Calculated properties

Crystal  Space group  System  Theory  Remark  Result
Ti₆IrBi  No. 200  (001)-plane biaxial strain: +1%  HISS  -  volume 16.9 Å³ per atom
YNiHgSi₂  No. 119  -  LAK  -  N(E) within ~0.2 eV of EF 0.236 states/eV per atom
ordered Sr₀.₈Ba₀.₂O  No. 139  -  PBEsol  -  static k value 39.7
AgAlS2  P3m1  +2.25% shear strain between [0001] and [11-20]  PBEsol  -  E_strain 0.679 meV/atom; shear stress component 0.543 GPa
Sr2CaMgO4  Cmmm  -  rigid-ion Morse (force field)  doubtful: the cell and its end members may not have kept one structure  energy relative to the composition-weighted average of Ca₃MgO₄ and Sr₃MgO₄ in their Cmmm forms 67.66 meV/atom
Ga₂Al₄P₃Sb₃  No. 115  -  LDA  -  electron band mass 0.14 mₑ
CaLaAuIn  No. 216  -  vdW-DF-cx  -  volume 26.5 Å³ per atom
BeHgZn₂S₄  No. 160  uniaxial [1-100] strain of -1.5%  r2SCAN  without LO-TO splitting  highest phonon wavenumber at q = 0 (without LO–TO splitting) 598 cm⁻¹
SrIrGe₂  No. 166  (0001)-plane biaxial strain: +2.25%  r2SCAN  -  volume 21.8 Å³ per atom
CsNaS  No. 194  -  PBEsol  without LO-TO splitting  highest phonon wavenumber at q = 0 (without LO–TO splitting) 232 cm⁻¹
ScPt₂  No. 139  -  r2SCAN  -  N(E) within ~0.2 eV of EF 0.618 states/eV per atom; mean Fermi speed 3.678 10⁵ m/s; isotropically averaged Drude plasma energy 4.277 eV; in-plane Drude plasma frequency 3.929 eV; c-axis unscreened plasma energy 4.899 eV; direction-averaged ρλ 12.48 10⁻¹⁶ Ω m²
SrPbSn₂O₆  No. 146  uniaxial [0001] strain of +0.8%  rMGGAC  doubtful: the run may have ended in a false, metastable or unconverged electronic or spin state  calculated bandgap energy 3.03 eV